Simulation summary

InGaZnO4 in a low-density amorphous state at 4.75 g/cm³, O atom (neighbours Ga at 1.86 Å (which has 4 O), Zn at 1.99 Å (4 O), In at 2.13 Å (5 O); 1.7 Å from the defect) at an O vacancy (charge +2; the missing O was bonded to 1 In, 1 Ga and 1 Zn; nearest metals Zn at 2.0 Å, In at 2.3 Å, Ga at 2.9 Å, Zn at 3.2 Å and Ga at 3.3 Å) by r2SCAN (remark: such values missed their lab check; a learned potential made the glass) => quadrupole coupling C_Q of ¹⁷O 5.65 MHz, field-gradient asymmetry η 0.49
a-InGaZnO (In:Ga:Zn = 1:3:6), O atom (bonded to 1 Ga and 3 Zn; 3.04 Å from the defect) at an O vacancy holding one H (charge -1; as H on metal; the missing O was bonded to 2 Ga and 2 Zn; nearest metals Ga at 1.8 Å, Ga at 2.2 Å, Zn at 2.4 Å, Zn at 2.6 Å and Zn at 2.9 Å) by LAK on r2SCAN geometries (remark: such values missed their lab check; a learned potential made the glass; metals trap two of the electrons, and in HSE06 such forms are almost never as stable as charge +1) => quadrupole coupling C_Q of ¹⁷O -2.36 MHz
amorphous In-Ga-Zn oxide (In:Ga:Zn = 4:1:1), O atom (bonded to 3 In at 2.03 to 2.13 Å), defect-free, quenched sample 1 by LAK on r2SCAN geometries (remark: such values missed their lab check; a learned potential made the glass) => quadrupole coupling C_Q of ¹⁷O 4.15 MHz
a-InGaZnO (In:Ga:Zn = 1:4:1), O atom (bonded to 1 In and 2 Ga; 2.69 Å from the defect) at an O vacancy holding one H (charge +1; as H on metal; the missing O was bonded to 1 In and 2 Ga; nearest metals Ga at 1.7 Å, Ga at 1.9 Å, In at 2.2 Å, Ga at 3.4 Å and In at 3.4 Å) by r2SCAN (remark: such values missed their lab check; a learned potential made the glass) => quadrupole coupling C_Q of ¹⁷O 4.82 MHz, field-gradient asymmetry η 0.58